| crystal | space group | system | functional | remark | result |
|---|---|---|---|---|---|
| bare monoclinic HfO2(001) | - | ordered monolayer of the carboxylic acid C12H25NO2 (R-COOH → RCOO* + H*, R = 11-aminoundecyl, H* on a surface anion) | r²SCAN+rVV10 on rev-vdW-DF2 geometries | not checked against measurements; the surface may rebuild to a lower form; a small difference, which magnifies errors; at one density or more, includes a rearrangement of the surface | energy change per molecule added on taking the packing density from 2.53 to 3.79 per nm² (negative if energy is released) -3.5 eV |
| HfSiO4 | I41/amd, No. 141 | N replacing O neighboring N replacing O, charge -1, spin 1/2, about C1 symmetry, nucleus: Si with 3 O at 1.62 to 1.63 Å and 1 N at 1.70 Å, 1.7 Å from the atom with the most spin | PBEsol on HSE06 geometries | this charge is never the stable one | net spin within the atom's Voronoi cell 0.013 electrons |
| a single N adatom on bare α-quartz SiO2(0001), closed by siloxane bridges | - | - | HSE06//r²SCAN+rVV10 | the same calculation in r2SCAN+rVV10 missed its lab check on barriers; the adatom is metastable, as it's lower once it enters or rearranges the surface | ΔE_hop, easy direction 0.001 eV |
| cubic Y2O3 | Ia-3, No. 206 | Fe diffusing interstitially, path: the lowest for long-range travel, charge +3 | r2SCAN | the supercell may bias an open shell's anisotropy; not checked against measurements | strain derivative of the migration barrier for biaxial strain in the (001) plane (tensile positive), minimum over orientations -18 meV/%; strain derivative of the migration barrier for biaxial strain in the (001) plane (tensile positive), maximum over orientations 50 meV/%; min. dE_m/dε over orientations (uniaxial stress ∥ [110], tensile ε > 0) -53 meV/%; maximum strain derivative of the migration barrier over orientations, uniaxial stress along [110] (tensile strain positive) 74 meV/% |
| m-ZrO2 | - | Al replacing Zr neighboring La replacing Zr, charge -1, spin 1/2, about C1 symmetry, nucleus: Al with 6 O at 1.86 to 2.16 Å, part of the defect, 1.88 Å from the atom with the most spin | HSE06 | this charge is never the stable one; the isotropic part lacks core polarization | aluminum-27 A-tensor principal value closest to zero -10.9 MHz; intermediate-magnitude principal value of the ²⁷Al hyperfine tensor -13.1 MHz; largest-magnitude principal component of A(²⁷Al) -13.7 MHz |
| W(CO)6 on hydroxylated β-phase Ga2O3(010), 5.8 terminal and 5.8 bridging OH per nm² | - | non-dissociative adsorption, θ = 0.73 nm⁻² | rev-vdW-DF2//r²SCAN+rVV10 | not checked against measurements | energy of adsorption, negative when adsorption is favorable -0.53 eV |
| aqueous oxidation of the Ge-Si bond of Ge(OH)-Si at a corner of a ten-atom cage cut from silicon and capped with H, as on a (111) face, with Si elsewhere (a cluster model of SiGe) by H2O2 | - | +3 explicit H₂O, c(etchant) = 1 mol/L, stepwise oxidation, alternative to the most favorable path found | r²SCAN-D4/SMD//B3LYP-D4 | this method missed its lab check; ωB97M-V's barriers for Ge and SiGe are far above those from measured etch rates | Gibbs free energy of activation ΔG‡ at 25 °C for the greatest climb from the reactants or any previously reached minimum 57.6 kJ mol⁻¹ |
| alpha-Al2O3 | - | C replacing Al neighboring an Al monovacancy, charge +2, C1 but nearly C3 symmetry, local vibrational mode: the 2nd highest of 3 | r2SCAN | the ground state's spin is unsure | mode kinetic energy fraction on the defect C 0.74; fraction of the mode's kinetic energy on an O atom 1.29 Å from the defect's C (larger fraction of 2 such atoms) 0.13; fraction of the mode's kinetic energy on an O atom 1.29 Å from the defect's C (smaller fraction of 2 such atoms) 0.10; angle of the mode eigenvector to the crystallographic c axis at the defect's carbon atom 90 degrees |
| adsorbate-free wurtzite-structure ZnO(10-10) | - | ordered monolayer of the phosphonic acid C12H27O3P (R-PO(OH)2 → RPO3H* + H*, R = dodecyl, H* on a surface anion) | rev-vdW-DF2 | this kind of calculation missed its lab check; at one density or more, a proton has passed between the heads, so the equation gives their average form | optimal packing density among 2.39, 2.98 and 3.98 (lowest energy per molecule) 2.98 molecules/nm² |
| oxygen vacancy near the a-HfO2/a-Al2O3 interface | - | 0.9 Å into the a-Al2O3 from interface 1 | TASK | one site in one model; a metastable level in HSE06; a lower structure may be missing; the same calculation in HSE06 missed its lab check | (+2/+1) charge transition level above the VBM of amorphous HfO2 3.58 eV |
| zinc blende InP | - | Cd replacing In neighboring N replacing P, charge -1, atom: In with 1 N at 2.21 Å and 3 P at 2.59 to 2.60 Å, 2.2 Å from the defect | PBEsol ΔSCF on r²SCAN geometries | such values missed their lab check, which had only other elements; one k-point can split like atoms by about 0.3 eV | In 3d XPS chemical shift relative to the defect-free host -0.19 eV |
| C–SiCl2 bond scission in cyclo[CH(SiCl2)CHCHCHCH]* giving (Cp)* + SiCl2* on Si/Ti-terminated C54-TiSi2(131) (lattice axes a < b < c) | - | - | rev-vdW-DF2 | this method missed its lab check | barrier height from the adsorbed reactant to the transition state 0.76 eV |
| elementary step MoOCl3* → MoOCl2* + Cl* on Zn-covered Mo(110) with 14.3 preadsorbed Zn atoms per nm² | - | slab area 1.12 × 10⁻¹⁴ cm² per cell | rev-vdW-DF2 | - | length of the breaking Mo-Cl bond in the transition state 3.20 Å; rigid-slab imaginary frequency at the first-order saddle point, given as a positive number 73 1/cm; net Bader charge on the adsorbate in the activated complex -1.04 e; ZPE correction to Ea,fwd -0.02 eV |
| zinc-blende GaP | F-43m | O on P's site next to interstitial H, charge +1, spin 1/2, about Cs symmetry, nucleus: P with 4 Ga at 2.35 to 2.36 Å, 5.82 Å from the atom with the most spin, mean of 2 alike | r²SCAN on HSE06 geometries | this charge is never the stable one | net spin within the atom's Voronoi cell 0.018 electrons |
| a 5-atom Fe cluster on bare β-Si3N4(0001) | - | lowest flat-lying form | r²SCAN+rVV10 | the surface is metastable, as it has a lower form | min. d(Fe–Fe), intracluster 2.36 Å; minimum distance to surface N atoms 1.90 Å; overall charge state of the cluster from Bader charge analysis 2.55 e; net Hirshfeld spin moment of the cluster 15.7 μ_B; adhesion energy from a single-point free-cluster reference at the supported geometry (positive if bound) 14.70 eV |
| SiC | P63mc | 6H polytype, in shear on (0001) along [2-1-10], other stresses relaxed | RPBE | - | true shear stress at a shear strain of 1.4% 2.21 GPa; true shear stress at a shear strain of 3.5% 5.51 GPa; true shear stress at a shear strain of 7% 10.8 GPa; true shear stress at a shear strain of 10.5% 15.7 GPa; true shear stress at a shear strain of 14% 20.1 GPa; true shear stress at a shear strain of 17.5% 23.9 GPa |